Calculated properties

compound & space group & method & result \\
\hline
TiMoSn4 & I4/mcm & r2SCAN & average QTAIM charge of Ti 1.21 e; average QTAIM charge of Mo -0.15 e; average QTAIM charge of Sn -0.26 e \\
HfSe3 & P21/m & r2SCAN+rVV10 & average QTAIM charge of Hf 2.03 e; average QTAIM charge of Se -0.68 e \\
Ti6PtC4 & Cmcm, no. 63 & r2SCAN & average QTAIM charge of Ti 1.63 e; average QTAIM charge of Pt -2.05 e; average QTAIM charge of C -1.93 e \\
C23H22BrN3O3 & P1 & r2SCAN+rVV10 & average QTAIM charge of C 0.20 e; average QTAIM charge of H 0.08 e; average QTAIM charge of O -1.20 e; average QTAIM charge of N -0.91 e; average QTAIM charge of Br -0.10 e \\